Within r2SCAN-D4//PBE0-D3(BJ), the gas-phase reaction RuF5 + H2 → RuHF4 + HF (remark: not checked against measurements; oxidative addition wasn't searched) is found to have an activation enthalpy at 298 K (one step, from separated reactants) of 37.7 kJ/mol.

the transition state for diffusion of O into the Si-terminated tetragonal WSi2(112) surface (adsorbed oxygen at 9.7 atoms per nm² (8 per cell), only the most loosely bound atom going subsurface, between its most favorable sites on the surface and at most 2.15 Å below it) was studied in rev-vdW-DF2 (remark: the layer reconstructs the surface, and other reconstructions may be lower), where its height of O above the clean surface's top atoms equals -0.16 Å, its distance from O to the nearest Si equals 1.82 Å, its distance from O to the nearest W equals 2.24 Å, its distance from O to the nearest other O of the layer equals 2.59 Å and its Bader charge of O equals -1.58 e.

Within HSE06-D3(BJ)//r2SCAN+rVV10, the etch step (*Si)2SiF2 + HCl(g) → (*Si)SiClF2 + *SiH (HCl breaking the Si-Si back bond; once the site has reacted with 1 F2) on Si(111), with one F on each top Si atom (1.15 nm² cell) (remark: r2SCAN+rVV10 missed its lab check on barriers; an adsorbed atom starts beneath the surface) is found to have an activation barrier (from the adsorbed state) of 1.66 eV, a transition-state energy (relative to the separated reactants) of 1.51 eV and an overall barrier (largest rise from any state to a later one) of 1.66 eV.

Within harmonic transition-state theory on rev-vdW-DF2, the elementary step Ta(CH₃)₂(ads) + H(ads) → Ta(CH₃)(ads) + CH₄(ads) on the Al-terminated (110) surface of Al₃Ta (remark: this method missed its lab check on barriers; a lower minimum lies just before the saddle) is found to have a log10 of the forward rate constant in s⁻¹ (200 °C, per site at unit coverages) of 4.2, a log10 of the forward rate constant in s⁻¹ (300 °C, per site at unit coverages) of 5.7 and a log10 of the forward rate constant in s⁻¹ (400 °C, per site at unit coverages) of 6.7.

Within rev-vdW-DF2 on r2SCAN+rVV10 geometries, one NH3 molecule in hydrogen-free silicon oxycarbide glass with 9 atomic percent carbon (simulated as Si₄₂C₁₀O₆₄) (single-cell bottleneck in a ring containing 9 silicon and 9 oxygen atoms, center-to-nearest-atom distance 2.39 Å in the pristine glass, closest approach 2.17 Å between H and O) (remark: not checked against measurements; the glass is a bond-switching model; for the intact gas, which may also react with the glass) is found to have a barrier to permeation (highest point of the easiest path through the glass, relative to the free gas) of 0.00 eV and a barrier to diffusion (highest point of the easiest path through the glass, relative to the lowest site) of 1.07 eV.

An H atom (of a hydroxyl; nearest O at 0.980 and 2.03 Å; its O has Ga at 1.93 Å (which has 4 O), Zn at 2.05 Å (4 O), In at 2.24 Å (6 O)) at interstitial H (charge +1; as a hydroxyl; nearest metals Ga at 2.4 Å, Zn at 2.6 Å, In at 2.7 Å, Ga at 2.8 Å and In at 2.9 Å) in amorphous In-Ga-Zn oxide (In:Ga:Zn = 2:2:1) was studied in LAK on r2SCAN geometries (remark: such values missed their lab check, which had only other elements; a learned potential made the glass), where its quadrupole coupling C_Q of ²H equals 0.250 MHz and its field-gradient asymmetry η equals 0.02.

Cd on Ta's site in Ta (Im-3m) was studied in RPBE (remark: the same calculation in PBEsol missed its lab check), where its isotropic principal value of the elastic dipole (positive if it expands the crystal) equals 2.6 eV.

Within optB88-vdW//r2SCAN+rVV10, the reaction Ru(C6H6)(chd·H)* + H2 → RuH(C6H6)* + chd·H2 on amorphous Si3N4 with 4.3 NH2 and 4.3 NH per nm², carrying the product of N-H* + Ru(C6H6)(chd) → N-Ru(C6H6)(chd·H)* (1.16 nm² cell) (remark: not checked against measurements; a lower path may exist; a spin crossing wasn't calculated; its edge-sharing tetrahedra may be unusually reactive; one patch of a glass that a learned potential made; the precursor's own reaction is doubtful; the slab has a lower form) is found to have an activation barrier (from the adsorbed state) of 0.47 eV and a transition-state energy (relative to the separated reactants) of 0.30 eV.

Within HSE06 on r2SCAN geometries, an O atom (bonded to 2 In and 2 Zn; 3.82 Å from the defect) at interstitial H (charge -1; as a hydroxyl; nearest metals In at 2.3 Å, Zn at 2.3 Å, In at 2.4 Å, In at 2.5 Å and In at 2.9 Å) in amorphous In-Zn mixed oxide with a molar In-to-Zn ratio of 2:1 (remark: such values missed their lab check; a learned potential made the glass; it may ionize in a larger cell; metals trap two of the electrons, and in HSE06 such forms are almost never as stable as charge +1; includes a lasting rearrangement of the glass) is found to have a quadrupole coupling C_Q of ¹⁷O of 3.92 MHz.

the reaction BHN(C(CH3)(NCH3))(CH3)* → BN(C(CH3)(NCH3))(CH3)* + H* on Ru(0001) was studied in harmonic transition-state theory on rev-vdW-DF2 (remark: this method missed its lab check on barriers), where its log10 of the forward rate constant in s⁻¹ (200 °C) equals 11.5, its log10 of the forward rate constant in s⁻¹ (300 °C) equals 11.9, its log10 of the forward rate constant in s⁻¹ (400 °C) equals 12.2 and its log10 of the backward rate constant in s⁻¹ (300 °C, per site at unit coverages) equals 10.3.

An O atom (bonded to 1 Ga and 2 Zn at 1.79 to 1.93 Å) in amorphous Ga-Zn mixed oxide with a molar Ga-to-Zn ratio of 1:5 (defect-free, melt-quenched sample 2) was studied in HSE06 on r2SCAN geometries (remark: such values missed their lab check; a learned potential made the glass), where its quadrupole coupling C_Q of ¹⁷O equals -3.76 MHz.

Within scalar-relativistic r2SCAN, the N–La pair (neutral atoms, isolated) (lowest electronic state identified) is found to have an energy of the next electron configuration found above the lowest (0.2 Å apart) of 0.04 eV, an energy of the next electron configuration found above the lowest (0.45 Å apart) of 0.33 eV, an energy of the next electron configuration found above the lowest (0.5 Å apart) of 0.07 eV, an energy of the next electron configuration found above the lowest (0.6 Å apart) of 0.17 eV, an energy of the next electron configuration found above the lowest (0.7 Å apart) of 0.15 eV and an energy of the next electron configuration found above the lowest (0.8 Å apart) of 0.06 eV.

Within r2SCAN+rVV10, SiH₂I₂ on the TiN(111) surface with a full monolayer of O substituting for the next N layer (not dissociated, surface concentration 1.08E14 cm-2) (remark: not checked against measurements; an idealized termination) is found to have an adsorption energy (negative if bound) of -0.46 eV.

The reaction HF(g) → HF(surface, split or whole) on initially bare Si0.5Ge0.5(100), with buckled dimers (p(2×2)), after adsorbing 4.9 HF per nm² (surface area of 1.23 nm² per cell) was studied in r2SCAN+rVV10 (remark: this method missed its lab check on metals; a rebuilt layer, which a real surface needn't reach; one random arrangement of the alloy), where its mean reaction energy (from zero up to this coverage) equals -2.39 eV and its mean reaction energy (from 3.3 per nm² up to this coverage) equals -1.69 eV.

The reaction SiH3Cl(g) → SiH3* + Cl* (dissociative adsorption; SiH3 goes to the C atom and Cl to the Si atom) at an atom of a step's edge and the lower terrace's nearest (bare C and bare Si) on 4H-SiC(0001) with single-bilayer steps and hydrogen passivation everywhere but the reaction site (A = 2.62 nm² per surface cell) was studied in HSE06-D3(BJ)//r2SCAN+rVV10 (remark: not checked against measurements), where its adsorption energy before reaction (negative if bound) equals -0.42 eV and its reaction energy (from the separated reactants to the product) equals -3.46 eV.

The reaction [C6H5N]H* + Hf(OiPr)4 → [C6H5N]Hf(OiPr)3* + iPrOH (Hf(OiPr)4 = tetraisopropoxohafnium) at a full inhibitor layer of aniline (bound by aniline → C6H6N* + ½ H2; 2.0 per nm²) on clean W(110) (A = 1.48 nm² per cell) was studied in rev-vdW-DF2//r2SCAN+rVV10 (remark: not checked against measurements), where its transition-state energy (relative to the separated reactants) equals -0.91 eV, its activation barrier (from the adsorbed state) equals 0.67 eV, its reaction energy (from the separated reactants to the adsorbed products) equals -1.05 eV and its reaction energy (from the separated reactants to the separated products) equals -1.04 eV.